1. Rb2CaMgSb2 (P-4m2, No. 115), with the lattice vectors of Rb2CaMgBi2: DFT-PBEsol calculated minimum direct band gap 1.124 eV
2. Ta3GeN (Cmcm, No. 63): DFT-PBEsol ΔEf -0.7 eV per atom
3. MgCdPb2O4 (Pmm2, No. 25): rev-vdW-DF2 V/N 18 Å³ per atom
4. V2W2Mo3 (C2/m): PET-MAD-S 1.6 (machine-learned potential) V/N 15 Å³ per atom
5. TaGeNi12Ga2 (I4/mmm, No. 139), -1.5% equibiaxial strain in (001): DFT-r2SCAN lattice parameter a 4.991 Å, lattice parameter c 14.36 Å, crystal density 10.19 g/cm³, nearest-neighbor distance averaged over all atoms 2.479 Å, shortest Ga–neighbor distance in the first coordination shell 2.479 Å, largest Ga–ligand distance in the first coordination shell 2.545 Å
6. ZnN4H8Cl2 (C2/m, No. 12): SOGGA11 (remark: doubtful: it relaxed to a cell whose proportions differ from the given one's by over 8%) absorption edge at α = 10 μm⁻¹ 5.147 eV, optical reflectance for 589 nm light 5.201 %, 589 nm refractive index 1.591, extinction coefficient at 589 nm 0.000, 193 nm refractive index 1.894, extinction coefficient at 193 nm 0.361
7. Heusler FeCo2Ga, -0.8% equibiaxial strain in (001): DFT-r2SCAN near-Fermi-level density of states (DOS, window half-width ≈ 0.2 eV) 0.373 states/eV per atom, ⟨vF⟩ 5.107 10⁵ m/s, spin polarization near the Fermi level -1.77 %, maximum site-projected spin moment 2.908 μ_B, strain energy 1.271 meV/atom, average of the two in-plane principal stresses (tension taken as positive) -2.048 GPa
8. PtBiSe (Pmn21): BEEF-vdW ΔEf -0.3 eV per atom